Computed values

1. Cu2ZnGeS2Se2 (P1): r2SCAN meta-GGA formation energy -0.5 eV per atom
2. Ta3Nb (Cmcm): r2SCAN+rVV10 (remark: doubtful: it includes the strain energy of another functional's geometry) formation energy 0.0 eV per atom
3. CuBSi4N4 (P-43m): PET-MAD-S 1.6+D3(BJ) (machine-learned potential) formation energy 1.1 eV per atom
4. pre-perovskite PbTiO3: r2SCAN meta-GGA formation energy -2.6 eV per atom; vs observed: PbTiO3 (tetragonal, P4mm): formation enthalpy -1145.2 kJ/mol, or -2.3738 eV/atom (298 K)
5. Ta7W (R-3m): SevenNet-l3i5 (machine-learned potential) formation energy 0.0 eV per atom
6. Ni5Al (P4/mmm): r2SCAN meta-GGA formation energy -0.2 eV per atom
7. Cu4Si (I4/m): r2SCAN meta-GGA formation energy 0.0 eV per atom
8. Fe4Pt3Pd (Pmmm): DFT (PBEsol) formation energy -0.2 eV per atom
9. Ca6AlSnO2 (Fm-3m): HSE06 hybrid DFT (remark: doubtful: it includes the strain energy of another functional's geometry) formation energy -1.5 eV per atom
10. Cs2Cu2HfSe4 (C2): DFT (PBEsol) (remark: doubtful: it relaxed to a cell whose proportions differ from the given one's by over 8%) formation energy -0.9 eV per atom
11. Ti2ZrMoSe8 (P2/m): DFT-LDA (remark: doubtful: it includes the strain energy of another functional's geometry) formation energy -1.0 eV per atom
12. Fe6TlSn (P4/mmm), ferromagnetic: BEEF-vdW (remark: doubtful: it includes the strain energy of another functional's geometry) formation energy 0.3 eV per atom
13. LaCu2BiO2Te2 (Cmm2): SevenNet-0 (machine-learned potential) formation energy -1.3 eV per atom
14. Au2SnBi (Cm): rMS-RPBEl (remark: doubtful: it includes the strain energy of another functional's geometry) formation energy -0.2 eV per atom
15. Nb3Ru6Ti2Al (Immm): TM (remark: doubtful: it includes the strain energy of another functional's geometry) formation energy -0.5 eV per atom
16. Ti5Ta (P-62m): RPA@r2SCAN formation energy 0.1 eV per atom